Simulation summary

With LDA (CP2K, on a learned potential's structure, transmission mesh ang: 130), we obtain for a Σ3(111) GB in Mo with S segregated to the small-volume substitutional site a GB resistance-area product (RA) of 1.227 fΩ m².

Calculations on a Σ17(410) grain boundary in Cu with substitutional C at the tight site with r²SCAN (CP2K, on a learned potential's structure, mesh ang: 28, transmission mesh ang: 130) yield a GB resistance-area product (RA) of 0.5 fΩ m².

Calculations on Mo Σ9(114) GB + S_i (site 1) + C_i (site 3) + S_Mo (tight site) with LDA (SIESTA, on a learned potential's structure, single-ζ) yield a GB resistance-area product (RA) of 1.514 fΩ m².

Calculations on the (510) Σ13 coincidence-site-lattice boundary of tungsten with an interstitial boron atom in hole 1 with r²SCAN (our DFT code, on a learned potential's structure, mesh ang: 28, transmission mesh ang: 130) yield a GB resistance-area product (RA) of 1.051 fΩ m².

With r²SCAN (our DFT code, on a learned potential's structure, cutoff ev: 520, mesh ang: 30, transmission mesh ang: 130), we obtain for a Σ13(320) grain boundary in Cu with C in hole 1 and O in hole 3 and C for its roomy atom a GB resistance-area product (RA) of 1.701 fΩ m².

Calculations on a (20-23) grain boundary in Ru with O in hole 1 and O in hole 2 with LDA (CP2K, on a learned potential's structure) yield a GB resistance-area product (RA) of 0.964 fΩ m².

With r²SCAN (our DFT code, on a learned potential's structure), we obtain for a Σ9(221) grain boundary in Mo, second form a GB resistance-area product (RA) of 0.943 fΩ m².

With r²SCAN (our DFT code, on a learned potential's structure, cutoff ev: 500, mesh ang: 28, transmission mesh ang: 130), we obtain for a Ru (11-23) grain boundary with S at interstitial site 1 and O at interstitial site 2 a GB resistance-area product (RA) of 0.823 fΩ m².